Calculated properties

4H-SiC(0001), with one H on each top Si atom, after adsorbing 3.1 HCl per nm² (0.98 nm² cell) was studied in r2SCAN+rVV10 (remark: a rebuilt layer, which a real surface needn't reach; from a provisional projection; on the hexagonally stacked one of this polytype's two terraces), where its mean C–Si back-bond ICOHP on the unmodified surface (bonds that stay intact, surface C later lifted and bonded to 2 added H) equals -7.02 eV and its ICOHP_avg of retained C–Si back bonds following the modification step (lifted surface C coordinated by 2 introduced H) equals -7.34 eV.
Within HSE06, a Nb–Y defect pair (Nb_Hf–Y_Hf) in m-HfO2 (charge -1, spin 1/2, about C1 symmetry, nucleus: Hf with 7 O at 2.06 to 2.25 Å, 3.44 Å from the atom with the most spin) is found to have a ∫(ρ↑ − ρ↓) dV over the atom's Voronoi cell of 0.004 electrons and a d-orbital spin population in the atom's PAW sphere of 0.003 electrons.
Si2Cl6* → 2 SiCl3* on Si-terminated CoSi2(111) with 8.1 nm⁻² of preadsorbed Cl (slab cell with a surface area of 1.12 nm²) was studied in RPBE//rev-vdW-DF2 (remark: the barrier may be too high, as the path starts above the reactants' lowest state; the layer rearranges into a higher form than its reference, and a lower one may exist; only an estimate, as no saddle converged; further bonds break past the saddle), where its transition-state energy relative to the gas-phase reactant equals 8.67 eV.
An O atom (bonded to 2 Ga and 1 Zn at 1.83 to 2.00 Å) (the lower in coupling of 2 such) in a-GaZnO (Ga:Zn = 1:2) (no defects, quench #4) was studied in LAK on r2SCAN geometries (remark: such values missed their lab check; a learned potential made the glass), where its ¹⁷O quadrupole coupling constant (C_Q) equals 3.94 MHz.
Within r2SCAN on HSE06 geometries, P on Si's site next to Zr on Si's site in alpha-quartz SiO2 (space group P3221) (charge 0, spin 1/2, about C1 symmetry, nucleus: O with 1 Si at 1.63 Å and 1 P at 1.64 Å, 1.64 Å from the atom with the most spin) (remark: this charge is never the stable one) is found to have an eQV_zz/h at the ¹⁷O nucleus of -6.18 MHz and a ∫(ρ↑ − ρ↓) dV over the atom's Voronoi cell of 0.141 electrons.
Within r2SCAN+rVV10, the band of the antisymmetric N-H stretch of NH2 bonded to Si (the lower in wavenumber of 2 such; one mode per cell) at the reacting site after the step N-H* + SiMe3(NMe2) → N-SiMe3* + HNMe2 on amorphous Si3N4 surface terminated with 4.3 NH2 and 4.3 NH groups per nm² (1.2 nm² per periodic cell) (remark: one small patch, and a learned potential made the glass; the product may have lower forms) is found to have a mean bond distance of the stretching bonds of 1.015 Å and an axial component of the bond's Cartesian interatomic force constant of 40.8 eV/Å².
Within r2SCAN-D4/SMD//B3LYP-D4 with no outer waters, the aqueous conversion of [Sr(C6H6O7)(H2O)6] (dodecahedral, singlet, ligand bound by 2 carboxyl O, protonated at alcohol O and carboxyl O) to [Sr(C6H6O7)(H2O)7] (dodecahedral, singlet, ligand bound by 1 carboxyl O, protonated at alcohol O and carboxyl O) (balanced by liquid water; ligand, in any protonation state: citrate) (remark: not checked against measurements) is found to have a change in standard Gibbs free energy at 25 °C of 4.6 kJ/mol.
cubic SrTiO3 (Pm-3m) with a 1.23% F fraction on the O sublattice (6.2×10²⁰ cm⁻³) (neutral dopants on a regular lattice, r2SCAN cell of the dopant-free crystal, SOC off) was studied in TASK on r2SCAN geometries (remark: not checked against measurements; forms that distort the whole host were lower), where its number of delocalised electrons contributed per dopant equals 1.
trimethylgallium adsorbed on clean TiC(100) (coverage 0.82 per nm², reacted: split into GaC2H6 (on C) and CH3 (on C and Ti), 1 Ga-C bond opened) was studied in rev-vdW-DF2 (remark: the same calculation in r2SCAN+rVV10 missed its lab check; other products may be lower), where its reactive adsorption energy E_ads vs. gas-phase adsorbate (more negative = stronger binding) equals -1.61 eV.
Within transition-state theory with Eckart tunneling on ωB97M-V//ωB97X-D3(BJ), the gas-phase proton-transfer reaction TaClI4 + HCl → TaCl2I3 + HI (remark: this method missed its lab check on rates) is found to have a log10 of the per-collision reaction probability at 100 °C in the high-pressure limit of -6.9, a log10 of the per-collision reaction probability at 200 °C in the high-pressure limit of -6.3, a log10 of the per-collision reaction probability at 300 °C in the high-pressure limit of -5.8 and a log10 of the per-collision reaction probability at 400 °C in the high-pressure limit of -5.5.
Within RPBE, cubic InAs (space group F-43m) (stretched equally in all directions within (110), thickness unconstrained) is found to have a true stress averaged over the two in-plane directions at ε_biax = 12% of 6.77 GPa, a true stress averaged over the two in-plane directions at ε_biax = 14% of 7.10 GPa, a true stress averaged over the two in-plane directions at ε_biax = 16% of 7.22 GPa, a true stress averaged over the two in-plane directions at ε_biax = 18% of 7.20 GPa and a true stress averaged over the two in-plane directions at ε_biax = 20% of 7.04 GPa.
Within PBEsol ΔSCF on r2SCAN+rVV10 geometries, a surface Ga atom (bonded to 3 O, and to N of the adsorbate; 0.2 Å below the adsorbate-free surface's top heavy atom) beside reacted trisilylamine (split into H8NSi3 (on Ga and O) and H (on Ga)) on clean (010) surface of β-Ga2O3 (θ = 0.73 nm⁻²) (remark: its lab check passed, but had no case like this; the surface is metastable, as it has a lower form; its calibration, in a metal, may not carry over; other products may be lower) is found to have a binding energy Eb of the gallium 2p3/2 level with respect to the vacuum level of the surface without adsorbates (calibrated to one measured line) of 1122.99 eV.